Computed values

r2SCAN gives trigonal TiSiC2 (space group P3m1) (-1% biaxial strain parallel to (0001)) a calculated direct band gap of 1.656 eV.
PBEsol+D3 predicts that trigonal ordered Mg0.5Cd0.5Te (space group P3m1) has a calculated direct band gap of 1.235 eV.
r2SCAN+rVV10 predicts that tetragonal CdSnO2 (cadmium tin oxide) (space group P4mm) has a calculated direct band gap of 1.272 eV.
PBEsol gives InGa3Al2N6 (space group P3m1) a calculated direct band gap of 0.858 eV.
r2SCAN+D3(BJ) predicts that rock-salt BaSe (space group Fm-3m) (+0.75% biaxial strain in the (001) plane) has a calculated direct band gap of 2.536 eV. Experimentally, unstrained BaSe (NaCl type, Fm-3m) has a smallest direct gap of 3.66 eV (single crystal, 2 K, direct gap at X point).
PBEsol predicts that MgCdZnS3 (space group P3m1) (+2.4% biaxial strain in the (0001) plane) has a calculated direct band gap of 1.438 eV.
HSE06 gives zinc-blende GaN a calculated direct band gap of 2.756 eV. When it is measured, the band gap is 3.28 eV (zinc blende, direct).
PBE0 predicts that tetragonal TlScF4 (thallium scandium fluoride) (space group P4/mmm) has a calculated direct band gap of 6.673 eV.
PBEsol predicts that trigonal YAl2N3 (yttrium aluminum nitride) (space group P3m1) has a calculated direct band gap of 2.570 eV.
HSE06@PBE gives orthorhombic ordered CsAuI1.5Cl1.5 (space group Fmm2) a calculated direct band gap of 1.007 eV.
PBE0@PBE predicts that trigonal ordered Ga0.75Al0.25P (space group P3m1) has a calculated direct band gap of 2.893 eV.
LDA gives Cd3SeTe2 (space group P3m1) (P3m1 order with 33% unlike pairs) a calculated direct band gap of 0.264 eV.
RPBE+D3 gives monoclinic ordered Ge0.5Si0.5O2 (space group P2_1) (uniaxial [001] strain of -0.8%) a calculated direct band gap of 4.305 eV.
GW (G₀W₀@PBE) gives cubic Cs2AgYF6 (cesium silver yttrium fluoride) (space group Fm-3m) a calculated direct band gap of 6.649 eV.
PBE0 gives hexagonal ordered Ge0.75Si0.25 (space group P-6m2) a calculated direct band gap of 1.422 eV.
HSE06 gives Pb2HfTiO6 (space group I4/m) (+1.6% biaxial strain in the (001) plane) a calculated direct band gap of 3.638 eV.